Computed values

Task: estimate the MACE-MPA-0 (machine-learned potential) result for the (100) surface of BaScSn [P4/nmm] (d_slab = 5.0 Å).
Answer: surface energy per unit area 0.6 J/m²

Q: What does EAM (force field) give for the (11-20) surface of NiCu3Al3 [R3m] (4.0 Å film)?
A: The surface energy per unit area is 1.6 J/m².

Q: What does r²SCAN+SOC give for the (100) surface of AlBaGa₃ [I4mm] (d_slab = 6.8 Å)?
A: The surface energy per unit area is 0.8 J/m².

Task: estimate the GGA-PBEsol result for the (100) surface of La₂Se₃ [P2₁/m] (d_slab = 8.2 Å).
Answer: surface energy per unit area 0.5 J/m²

Q: What does rev-vdW-DF2 give for the (100) surface of Ca₂Pd₆Sb [C2/m] (d_slab = 19.0 Å) (remark: doubtful: it includes the strain energy of another functional's geometry)?
A: The surface energy per unit area is 1.3 J/m².

Task: estimate the HSE result for the (110) surface of Cs₂H₆NaSc [Fm-3m] (d_slab = 12.5 Å).
Answer: surface energy per unit area 0.3 J/m²

Task: estimate the r²SCAN+D3(BJ)-ATM result for the (11-20) surface of Sc2AsS [R-3m] (7.5 Å film).
Answer: surface energy per unit area 1.5 J/m²

Q: What does HISS give for the (0001) surface of Al₄CoNi₂ [R-3m] (d_slab = 6.5 Å) (remark: doubtful: it includes the strain energy of another functional's geometry)?
A: The surface energy per unit area is 1.9 J/m².

Q: What does GGA-PBEsol give for the (100) surface of Ge₃Nb₄W [I4/mcm] (d_slab = 10.0 Å)?
A: The surface energy per unit area is 2.6 J/m².

Task: estimate the SevenNet-0 (machine-learned potential) result for the (11-20) surface of CaHfO₃ [R-3] (d_slab = 11.0 Å).
Answer: surface energy per unit area 1.1 J/m²

Task: estimate the PET-OMat-S (machine-learned potential) result for the (010) surface of Al₆NbW [C2/m] (d_slab = 5.8 Å).
Answer: surface energy per unit area 1.9 J/m²

Q: What does DFT-LDA give for the (11-20) surface of Mg₂SeTe [R-3m] (d_slab = 12.1 Å) (remark: doubtful: it includes the strain energy of another functional's geometry)?
A: The surface energy per unit area is 0.7 J/m².

Q: What does HISS+SOC give for the (010) surface of Hg₃S₄Zn [Cm] (d_slab = 8.1 Å) (remark: doubtful: it includes the strain energy of another functional's geometry)?
A: The surface energy per unit area is 0.3 J/m².

Q: What does r²SCAN give for the (100) surface of BiO₈V₂Y [I-4m2] (d_slab = 10.8 Å)?
A: The surface energy per unit area is 0.5 J/m².

Q: What does SOGGA give for the (001) surface of Bi₂NiO₆ [P4₂/mnm] (d_slab = 4.9 Å) (remark: doubtful: it includes the strain energy of another functional's geometry)?
A: The surface energy per unit area is 1.3 J/m².

Q: What does HSE give for the (010) surface of GaLa₂Ni₂ [C2/c] (d_slab = 11.0 Å) (remark: doubtful: it includes the strain energy of another functional's geometry)?
A: The surface energy per unit area is 1.1 J/m².